formula & system & functional & remark & ¹⁷O quadrupolar coupling constant C_Q [MHz] & asymmetry parameter of the nuclear quadrupole interaction \\
\hline
amorphous InGaZnO4 (cooled at 270 K/ps) & O atom (bonded to 3 Ga and 1 Zn; 3.10 Å from the defect) at interstitial H (charge -1; as a hydroxyl; nearest metals Zn at 2.5 Å, Ga at 2.8 Å, In at 2.9 Å, Zn at 3.0 Å and Ga at 3.1 Å) & r2SCAN & such values missed their lab check; a learned potential made the glass; metals trap two of the electrons, and in HSE06 such forms are almost never as stable as charge +1; includes a lasting rearrangement of the glass & 3.46 & 0.51 \\